When the (0001) surface of T2-MgAl2C2 (P-3m1) is calculated with r²SCAN, the γ_surf is 1.36 J/m2.